Calculated properties

[transition-state theory on rev-vdW-DF2//r2SCAN+rVV10] bare (100) face of TiN, reaction Ru(tmm)(CO)3 → Ru(tmm)(CO)2* + CO* (Ru(tmm)(CO)3 = tricarbonyl(trimethylenemethane)ruthenium) at a full inhibitor layer of dichlorodimethylsilane (bound by SiMe2Cl2 → SiC2H6Cl* + Cl*; 1.7 per nm²), less one molecule per cell,, 1.78 nm² supercell, gas pressure 10 Pa (remark: not checked against measurements; from a constrained structure, not a true saddle; its electronic state is in doubt; the product can fall back, so it assumes a further step that takes 1 s; with estimated vibrations): log10 of the net turnover frequency in s⁻¹ at 150 °C, neglecting competing reactions = -13.4, log10 of the net turnover frequency in s⁻¹ at 250 °C, neglecting competing reactions = -13.5, log10 of the net turnover frequency in s⁻¹ at 350 °C, neglecting competing reactions = -13.5
[transition-state theory on optB88-vdW//r2SCAN+rVV10] a-HfO2 slab with 6.7 surface OH per nm², reaction [C7H17NO2Si]H* + Hf(NMe2)4 → [C7H17NO2Si]Hf(NMe2)3* + HNMe2 (Hf(NMe2)4 = tetrakis(dimethylamido)hafnium) at a full inhibitor layer of (3-aminopropyl)triethoxysilane (bound by APTES + H* → SiC7H18NO2* + C2H6O; 1.7 per nm²), less one molecule per cell,, 1.19 nm² supercell, gas pressure 10 Pa (remark: not checked against measurements; one patch of a glass that a learned potential made; the reference layer relaxed to a lower form; with estimated vibrations): log10 of the net turnover frequency in s⁻¹ at 150 °C, neglecting competing reactions = -7.1, log10 of the net turnover frequency in s⁻¹ at 250 °C, neglecting competing reactions = -6.0, log10 of the net turnover frequency in s⁻¹ at 350 °C, neglecting competing reactions = -5.9
[transition-state theory on r2SCAN+rVV10] clean Cu(111), reaction C5H9O2* → C5H9O* + O* at a full inhibitor layer of pivalic acid (bound by tBuCOOH → C5H9O2* + ½ H2; 3.4 per nm²), 1.48 nm² surface unit cell (remark: this method missed its lab check on layers' densities and losses; faster ways of decomposing weren't searched; other bonds change too; the product can fall back, so it assumes a further step that takes 1 s; the products may lie far above their lowest places; with estimated vibrations): log10 of the net turnover frequency in s⁻¹ at 150 °C, neglecting competing reactions = -16.4, log10 of the net turnover frequency in s⁻¹ at 250 °C, neglecting competing reactions = -13.4, log10 of the net turnover frequency in s⁻¹ at 350 °C, neglecting competing reactions = -11.3, log10 of the net turnover frequency in s⁻¹ at 450 °C, neglecting competing reactions = -9.8
[transition-state theory on ωB97M-V//r2SCAN+rVV10] amorphous SiO2 at 4.1 OH·nm⁻² bearing the O-MoH(C5H5)2* species left when Cp2MoH2 reacts with O-H* and gives off H2, reaction MoH(C5H5)2* + H2 → MoH2(C5H5)2* + H* (with that H on an atom that held the fragment, and then MoC10H12 leaves to the gas), 1.45 nm² supercell, gas pressure 10 Pa (remark: not checked against measurements; an approximate top, which may be no true saddle; an upper limit; one patch of a glass that a learned potential made; the precursor's own reaction is doubtful; the slab has a lower form): log10 of the net turnover frequency in s⁻¹ at 150 °C, neglecting competing reactions = -10.7, log10 of the net turnover frequency in s⁻¹ at 250 °C, neglecting competing reactions = -8.0, log10 of the net turnover frequency in s⁻¹ at 350 °C, neglecting competing reactions = -6.1, log10 of the net turnover frequency in s⁻¹ at 450 °C, neglecting competing reactions = -4.8
[transition-state theory on r2SCAN+rVV10] bare Ru(0001), reaction [C4H7O]* + HfCp2Me2 → Me* + [C4H7O]Hf(C5H5)2Me* (HfCp2Me2 = bis(cyclopentadienyl)dimethylhafnium) at a full inhibitor layer of butanal (bound by butanal → C4H7O* + ½ H2; 3.8 per nm²), less one molecule per cell,, 1.57 nm² cell, gas at 10 Pa (remark: not checked against measurements; from a constrained structure, not a true saddle; the product can fall back, so it assumes a further step that takes 1 s; with estimated vibrations): log10 of the net turnover frequency in s⁻¹ at 150 °C, neglecting competing reactions = 4.1, log10 of the net turnover frequency in s⁻¹ at 250 °C, neglecting competing reactions = 3.2, log10 of the net turnover frequency in s⁻¹ at 350 °C, neglecting competing reactions = 0.5
[transition-state theory on optB88-vdW//r2SCAN+rVV10] amorphous MoO3 with 4.1 OH per nm² (a model of molybdenum's native oxide), reaction O-[C3H9Si]* + MoCl5 → O-MoCl4* + [C3H9Si]Cl at a full inhibitor layer of (dimethylamino)trimethylsilane (bound by SiMe3(NMe2) + H* → SiC3H9* + C2H7N; 2.7 per nm²), less one molecule per cell,, 1.46 nm² cell, gas at 10 Pa (remark: not checked against measurements; a product has no bond to the surface, and might desorb; a surface atom is drawn up, over an unknown barrier; its electronic state is in doubt; may be too low, as electrons probably enter the slab's coarsely sampled conduction band; one patch of a glass that a learned potential made; other bonds change too; with estimated vibrations): log10 of the net turnover frequency in s⁻¹ at 250 °C, neglecting competing reactions = -16.9, log10 of the net turnover frequency in s⁻¹ at 400 °C, neglecting competing reactions = -13.2, log10 of the net turnover frequency in s⁻¹ at 550 °C, neglecting competing reactions = -10.8
[transition-state theory on optB88-vdW//r2SCAN+rVV10] bare W(110), reaction Si2Cl6 → Si2Cl5* + Cl* at a full inhibitor layer of butanethiol (bound by BuSH → C4H9S* + ½ H2; 6.1 per nm²), 1.48 nm² cell, gas at 10 Pa (remark: not checked against measurements; from a constrained structure, not a true saddle; the final products' energy is unknown; the inhibitors move aside, over an unknown barrier; with estimated vibrations): log10 of the net turnover frequency in s⁻¹ at 250 °C, neglecting competing reactions = -66.5, log10 of the net turnover frequency in s⁻¹ at 400 °C, neglecting competing reactions = -51.8, log10 of the net turnover frequency in s⁻¹ at 550 °C, neglecting competing reactions = -42.5